Simulation summary

- Rb2TeSe (space group Pnma, orthorhombic): r²SCAN+rVV10 occupation n_4p per Rb atom 6.0, VBM-referenced center of mass of the occupied Rb 4p partial DOS -11.28 eV, occupation n_5s per Te atom 1.9, VBM-referenced center of mass of the occupied Te 5s partial DOS -9.93 eV, occupation n_5p per Te atom 4.6, VBM-referenced center of mass of the occupied Te 5p partial DOS -1.57 eV
- Pt9Sn2Ge (space group P4/mmm): r²SCAN occupation n_5d per Pt atom 9.0, occupied Pt 5d band centre relative to E_F -3.61 eV, occupation n_5s per Sn atom 1.4, occupied Sn 5s band centre relative to E_F -8.45 eV, occupation n_5p per Sn atom 2.5, occupied Sn 5p band centre relative to E_F -5.63 eV
- Hf-Zr-Sn compound Hf3Zr2Sn2 (space group C2/m, monoclinic): r²SCAN occupation n_5d per Hf atom 3.1, occupied Hf 5d band centre relative to E_F -1.69 eV, occupation n_4d per Zr atom 3.1, occupied Zr 4d band centre relative to E_F -1.62 eV, occupation n_5s per Sn atom 1.3, occupied Sn 5s band centre relative to E_F -8.17 eV
- Li2Mg2NiRhIn2 (space group P-4m2, tetragonal): r²SCAN occupation n_3d per Ni atom 9.0, occupied Ni 3d band centre relative to E_F -1.49 eV, occupation n_4d per Rh atom 8.7, occupied Rh 4d band centre relative to E_F -2.12 eV, occupation n_5s per In atom 1.4, occupied In 5s band centre relative to E_F -6.06 eV